At the AM05 level, CdZn5S5O in P3m1 (remark: doubtful: it includes the strain energy of another functional's geometry) shows an energy of mixing from CdZn5O6 and CdZn5S6 in the P3m1 structure of 65.06 meV/atom.
According to AM05, trigonal Cd1 O3 S3 Zn5 in P3m1, #156 (remark: doubtful: it includes the strain energy of another functional's geometry) has an energy of mixing from CdZn5O6 and CdZn5S6 in the P3m1 structure of 90.73 meV/atom.